According to DFT-PBEsol, rutile iridium oxide has a density of states within about 0.2 eV of the Fermi energy of 0.504 states/eV per atom.
At the r2SCAN+rVV10 level, a (010)-oriented HfTiN2 surface in Pmmn (8.7 Å film) shows a density of states within about 0.2 eV of the Fermi energy of 0.417 states/eV per atom.
At the DFT-PBEsol level, the (001) face of manganese monogermanide (MnGe) in P213 (4.7 Å film) (remark: doubtful) shows a density of states within about 0.2 eV of the Fermi energy of 0.592 states/eV per atom.
According to DFT-PBE, Nb2CN in Imm2 has a density of states within about 0.2 eV of the Fermi energy of 0.521 states/eV per atom and an average v_F of 3.354 10⁵ m/s.